Computed values

Compound & Theory & Remark & Electron barrier [eV] & Hole barrier [eV] \\
\hline
Mo3Ga on AlGaN2(10-10) & r2SCAN with HSE06 band edges & this method failed its lab check & 1.54 & 2.64 \\
HfO$_{2}$(111) (Fm$\bar{3}$m) covered by Mo$_{2}$N(001) (I4$_{1}$/amd) & r2SCAN+rVV10 with HSE06 band edges & this method failed a lab check: a barrier's change between two metals on one substrate & 1.41 & 4.02 \\
La$_{2}$SiO$_{5}$(10$\bar{1}$) (P2$_{1}$/c) covered by CuSe$_{2}$(010) (Pnnm) & r2SCAN+rVV10 with HSE06 band edges & this method failed a lab check: a barrier's change between two metals on one substrate & 4.21 & 2.04 \\
Ga(010)–single-layer MoSe$_{2}$ interface & r2SCAN+rVV10 with HSE06 band edges & this method failed a lab check: a barrier's change between two contacts, against spectra & 0.674 & 1.131 \\
Si(110)–BaSi interface, with interfacial W & r2SCAN with HSE06 band edges & this method failed its lab check & 0.55 & 0.57 \\
diamond(100)–Ta$_{3}$Sb interface & r2SCAN with HSE06 band edges & this method failed its lab check & 3.78 & 1.51 \\
BaF$_{2}$(111) (Fm$\bar{3}$m) covered by MgCu$_{2}$(111) (Fd$\bar{3}$m) & r2SCAN+rVV10 with HSE06 band edges & this method failed a lab check: a barrier's change between two metals on one substrate & 2.22 & 6.62 \\
P6/mmm AlB2(0001) on Pnma YF3(010) & r2SCAN+rVV10 with HSE06 band edges & this method failed a lab check: a barrier's change between two metals on one substrate & 5.50 & 4.81 \\
CoGa3 on InGaAs2(110) & r2SCAN with HSE06 band edges & this method failed its lab check & -0.10 & 0.61 \\
LaGa2 on 3C-SiC(001) & r2SCAN with HSE06 band edges & this method failed its lab check & 0.52 & 1.70 \\
4H-SiC(000$\bar{1}$)–YB$_{2}$ interface & r2SCAN with HSE06 band edges & this method failed its lab check & 2.23 & 0.91 \\
Fm-3m Au(111) on P63/mmc InGaO3(0001) & r2SCAN+rVV10 with HSE06 band edges & this method failed a lab check: a barrier's change between two metals on one substrate & -0.09 & 3.39 \\